First-principles data

formula, case, theory, remark, quadrupole coupling C_Q of ¹⁷O [MHz]
low-density amorphous InGaZnO4 (4.75 g/cm³), "O atom (bonded to 1 In, 1 Ga and 1 Zn; 3.17 Å from the defect) at an O vacancy holding two H (charge +2; as one H on metal and a hydroxyl; the missing O was bonded to 2 In and 1 Ga; nearest metals Ga at 1.7 Å, In at 2.0 Å, In at 2.4 Å, Ga at 3.3 Å and Zn at 3.8 Å)", LAK on r²SCAN geometries, such values missed their lab check; a learned potential made the glass, 4.68